Compound	System	Theory	Remark	Log10 of the net rate per site in s⁻¹, ignoring competing reactions (150 °C)	Log10 of the net rate per site in s⁻¹, ignoring competing reactions (250 °C)	Log10 of the net rate per site in s⁻¹, ignoring competing reactions (350 °C)
a-HfO2 (6.7 OH/nm²)	reaction HfCl4 → HfCl3* + Cl* at a full inhibitor layer of 1,2,4-triazole (bound by triazole + OH* → C2H2N3* + H2O; 4.2 per nm²), 1.19 nm² cell, gas at 10 Pa	transition-state theory on rev-vdW-DF2//r2SCAN+rVV10	not checked against measurements; one patch of a glass that a learned potential made; the product can fall back, so it assumes a further step that takes 1 s; with estimated vibrations	-17.6	-16.2	-15.8